DFT results

CoCu2 (Fm-3m) | WC | cell volume per atom 13.3 Å3/atom